| Formula | Symmetry | Theory | Debye characteristic temperature from elastic data [K] |
|---|---|---|---|
| PdPtSe₂ | P3̄m1, no. 164 | GGA-PBEsol | 124.8 |